DFT results

According to HSE06 + SOC, the InxGa1−xAs (x = 0.1875)/InxGa1−xP (x = 0.875) heterojunction on a (001) InP substrate has a band offset CBM(In0.875Ga0.125P) − CBM(In0.1875Ga0.8125As) of 0.226 eV, a band offset VBM(In0.1875Ga0.8125As) − VBM(In0.875Ga0.125P) of 0.493 eV, a theoretical Eg(In0.1875Ga0.8125As) of 0.626 eV and a theoretical Eg(In0.875Ga0.125P) of 1.345 eV.
At the a dielectric-dependent hybrid + SOC level, KTa0.25Nb0.75O3/BaHf0.25Ti0.75O3 on BaHf0.25Ti0.75O3(001) (remark: this method failed a lab check: barrier for electrons) shows a band offset CBM(BaHf0.25Ti0.75O3) − CBM(KTa0.25Nb0.75O3) of 0.445 eV.
At the HSE06 + SOC level, the InxGa1−xP (x = 0.4375)/InxGa1−xP (x = 0.3125) heterojunction on a (001) GaAs substrate shows a band offset CBM(In0.3125Ga0.6875P) − CBM(In0.4375Ga0.5625P) of 0.075 eV, a band offset VBM(In0.4375Ga0.5625P) − VBM(In0.3125Ga0.6875P) of -0.070 eV, a theoretical Eg(In0.4375Ga0.5625P) of 1.955 eV and a theoretical Eg(In0.3125Ga0.6875P) of 1.960 eV.
According to HSE06 + SOC, the GaAs1−xSbx (x = 0.375)/InP heterojunction on a (110) InP substrate has a band offset CBM(InP) − CBM(GaAs0.625Sb0.375) of -0.003 eV, a band offset VBM(GaAs0.625Sb0.375) − VBM(InP) of 0.798 eV, a theoretical Eg(GaAs0.625Sb0.375) of 0.589 eV and a theoretical Eg(InP) of 1.384 eV.
According to HSE06 + SOC, the In0.125Al0.5Ga0.375N/AlxGa1−xN (x = 0.9375) heterojunction on a (0001) GaN substrate has a band offset CBM(Al0.9375Ga0.0625N) − CBM(In0.125Al0.5Ga0.375N) of 1.065 eV, a theoretical Eg(In0.125Al0.5Ga0.375N) of 3.509 eV and a theoretical Eg(Al0.9375Ga0.0625N) of 4.930 eV.
According to a dielectric-dependent hybrid + SOC, the PbSnO3/LaScxIn1−xO3 (x = 0.75) heterojunction on a (001) PbSnO3 substrate (remark: this method failed a lab check: barrier for electrons) has a band offset CBM(LaSc0.75In0.25O3) − CBM(PbSnO3) of 2.762 eV.
According to HSE06 + SOC, the AlAs1−xSbx (x = 0.5)/AlAs1−xSbx (x = 0.375) heterojunction on a (001) InP substrate has a band offset CBM(AlAs0.625Sb0.375) − CBM(AlAs0.5Sb0.5) of -0.098 eV, a band offset VBM(AlAs0.5Sb0.5) − VBM(AlAs0.625Sb0.375) of 0.054 eV, a theoretical Eg(AlAs0.5Sb0.5) of 1.566 eV and a theoretical Eg(AlAs0.625Sb0.375) of 1.523 eV.
According to HSE06 + SOC, the In0.1875Ga0.8125As0.6875Sb0.3125/AlAs1−xSbx (x = 0.375) heterojunction on a (001) AlAs0.625Sb0.375 substrate has a band offset CBM(AlAs0.625Sb0.375) − CBM(In0.1875Ga0.8125As0.6875Sb0.3125) of 0.547 eV, a band offset VBM(In0.1875Ga0.8125As0.6875Sb0.3125) − VBM(AlAs0.625Sb0.375) of 0.415 eV, a theoretical Eg(In0.1875Ga0.8125As0.6875Sb0.3125) of 0.597 eV and a theoretical Eg(AlAs0.625Sb0.375) of 1.559 eV.
According to HSE06 + SOC, the InxGa1−xP (x = 0.4375)/In0.1875Ga0.8125P0.8125Sb0.1875 heterojunction on a (001) GaAs substrate has a band offset CBM(In0.1875Ga0.8125P0.8125Sb0.1875) − CBM(In0.4375Ga0.5625P) of 0.100 eV, a band offset VBM(In0.4375Ga0.5625P) − VBM(In0.1875Ga0.8125P0.8125Sb0.1875) of -0.371 eV, a theoretical Eg(In0.4375Ga0.5625P) of 1.955 eV and a theoretical Eg(In0.1875Ga0.8125P0.8125Sb0.1875) of 1.684 eV.
At the HSE06 + SOC level, InAs0.625Sb0.375/GaSb on Al0.1875Ga0.8125Sb(001) (remark: a layer has next to no gap) shows a band offset CBM(GaSb) − CBM(InAs0.625Sb0.375) of 0.722 eV, a band offset VBM(InAs0.625Sb0.375) − VBM(GaSb) of -0.177 eV, a theoretical Eg(InAs0.625Sb0.375) of 0.022 eV and a theoretical Eg(GaSb) of 0.566 eV.
At the HSE06 + SOC level, In0.0625Al0.9375As/InP on InP(001) shows a band offset CBM(InP) − CBM(In0.0625Al0.9375As) of -0.377 eV, a band offset VBM(In0.0625Al0.9375As) − VBM(InP) of 0.102 eV, a theoretical Eg(In0.0625Al0.9375As) of 1.660 eV and a theoretical Eg(InP) of 1.384 eV.
At the a dielectric-dependent hybrid + SOC level, the BaSnxTi1−xO3 (x = 0.75)/BiInO3 heterojunction on a (001) BiInO3 substrate (remark: this method failed a lab check: barrier for electrons) shows a band offset CBM(BiInO3) − CBM(BaSn0.75Ti0.25O3) of 0.071 eV.
At the HSE06 + SOC level, the CdxMg1−xSe (x = 0.125)/InAs0.5P0.25Sb0.25 heterojunction on a (110) InAs substrate (remark: this method failed a lab check: barrier for electrons) shows a band offset CBM(InAs0.5P0.25Sb0.25) − CBM(Cd0.125Mg0.875Se) of -0.894 eV.
According to HSE06 + SOC, the AlAs1−xSbx (x = 0.25)/InxGa1−xP (x = 0.8125) heterojunction on a (001) Al0.4375Ga0.5625As substrate has a band offset CBM(In0.8125Ga0.1875P) − CBM(AlAs0.75Sb0.25) of -0.159 eV, a band offset VBM(AlAs0.75Sb0.25) − VBM(In0.8125Ga0.1875P) of 0.307 eV, a theoretical Eg(AlAs0.75Sb0.25) of 1.416 eV and a theoretical Eg(In0.8125Ga0.1875P) of 1.564 eV.
According to HSE06 + SOC, the AlxGa1−xN (x = 0.8125)/AlxGa1−xN (x = 0.6875) heterojunction on a (0001) AlN substrate has a band offset CBM(Al0.6875Ga0.3125N) − CBM(Al0.8125Ga0.1875N) of -0.202 eV, a theoretical Eg(Al0.8125Ga0.1875N) of 5.180 eV and a theoretical Eg(Al0.6875Ga0.3125N) of 4.797 eV.
According to HSE06 + SOC, the GaAs/GaAs1−xPx (x = 0.5625) heterojunction on a (001) GaAs substrate has a band offset CBM(GaAs0.4375P0.5625) − CBM(GaAs) of 0.254 eV, a band offset VBM(GaAs) − VBM(GaAs0.4375P0.5625) of 0.152 eV, a theoretical Eg(GaAs) of 1.304 eV and a theoretical Eg(GaAs0.4375P0.5625) of 1.711 eV.
At the a dielectric-dependent hybrid + SOC level, β-Al0.5Ga1.5O3/β-Al1.5In0.5O3 on β-Ga2O3(001) shows a band offset CBM(β-Al1.5In0.5O3) − CBM(β-Al0.5Ga1.5O3) of 0.394 eV, a theoretical Eg(β-Al0.5Ga1.5O3) of 5.391 eV and a theoretical Eg(β-Al1.5In0.5O3) of 6.107 eV.
According to HSE06 + SOC, the CdS0.25Se0.375Te0.375/MgS0.0625Se0.375Te0.5625 heterojunction on a (001) CdSe0.75Te0.25 substrate has a band offset CBM(MgS0.0625Se0.375Te0.5625) − CBM(CdS0.25Se0.375Te0.375) of 1.220 eV, a band offset VBM(CdS0.25Se0.375Te0.375) − VBM(MgS0.0625Se0.375Te0.5625) of 0.461 eV, a theoretical Eg(CdS0.25Se0.375Te0.375) of 1.183 eV and a theoretical Eg(MgS0.0625Se0.375Te0.5625) of 2.864 eV.
At the HSE06 + SOC level, Al0.75Ga0.25As0.4375P0.5625/In0.25Ga0.75P on GaAs(110) shows a band offset CBM(In0.25Ga0.75P) − CBM(Al0.75Ga0.25As0.4375P0.5625) of 0.112 eV, a band offset VBM(Al0.75Ga0.25As0.4375P0.5625) − VBM(In0.25Ga0.75P) of -0.195 eV, a theoretical Eg(Al0.75Ga0.25As0.4375P0.5625) of 1.982 eV and a theoretical Eg(In0.25Ga0.75P) of 1.899 eV.
At the HSE06 + SOC level, the In0.25Al0.4375Ga0.3125Sb/GaAs1−xSbx (x = 0.875) heterojunction on a (001) GaSb substrate shows a band offset CBM(GaAs0.125Sb0.875) − CBM(In0.25Al0.4375Ga0.3125Sb) of -0.514 eV, a band offset VBM(In0.25Al0.4375Ga0.3125Sb) − VBM(GaAs0.125Sb0.875) of -0.094 eV, a theoretical Eg(In0.25Al0.4375Ga0.3125Sb) of 1.046 eV and a theoretical Eg(GaAs0.125Sb0.875) of 0.438 eV.
At the a dielectric-dependent hybrid + SOC level, the β-AlGaO3/β-AlInxGa1−xO3 (x = 0.25) heterojunction on a (−201) β-AlGaO3 substrate shows a band offset CBM(β-AlIn0.25Ga0.75O3) − CBM(β-AlGaO3) of -0.263 eV, a theoretical Eg(β-AlGaO3) of 6.335 eV and a theoretical Eg(β-AlIn0.25Ga0.75O3) of 5.849 eV.
According to HSE06 + SOC, the Ge/Si1−xGex (x = 0.78125) heterojunction on a (001) Si0.3125Ge0.6875 substrate has a band offset CBM(Si0.21875Ge0.78125) − CBM(Ge) of -0.006 eV, a band offset VBM(Ge) − VBM(Si0.21875Ge0.78125) of 0.226 eV, a theoretical Eg(Ge) of 0.699 eV and a theoretical Eg(Si0.21875Ge0.78125) of 0.920 eV.
At the HSE06 + SOC level, Hg0.5Zn0.3125Mg0.1875Te/Hg0.5Cd0.5S0.125Te0.875 on CdTe(110) shows a band offset CBM(Hg0.5Cd0.5S0.125Te0.875) − CBM(Hg0.5Zn0.3125Mg0.1875Te) of -0.300 eV, a band offset VBM(Hg0.5Zn0.3125Mg0.1875Te) − VBM(Hg0.5Cd0.5S0.125Te0.875) of -0.077 eV, a theoretical Eg(Hg0.5Zn0.3125Mg0.1875Te) of 0.667 eV and a theoretical Eg(Hg0.5Cd0.5S0.125Te0.875) of 0.290 eV.
At the HSE06 + SOC level, InAs0.0625P0.9375/InAs0.875P0.125 on InAs(001) shows a band offset CBM(InAs0.875P0.125) − CBM(InAs0.0625P0.9375) of -0.376 eV, a band offset VBM(InAs0.0625P0.9375) − VBM(InAs0.875P0.125) of -0.189 eV, a theoretical Eg(InAs0.0625P0.9375) of 0.947 eV and a theoretical Eg(InAs0.875P0.125) of 0.382 eV.